First-principles data

- H_i near the pseudomorphic Si<sub>0.5</sub>Ge<sub>0.5</sub>/Si(001) interface, 0.0 Å into the Si from interface 1, bonded to 1 Ge + 1 Si at charge +1, bonded to 1 Si at charge -1: TASK (remark: one site in one model; a metastable level in HSE06; the same calculation in HSE06 missed its lab check) energy of the +1/0 transition level relative to the valence-band edge of Si<sub>0.5</sub>Ge<sub>0.5</sub> 0.31 eV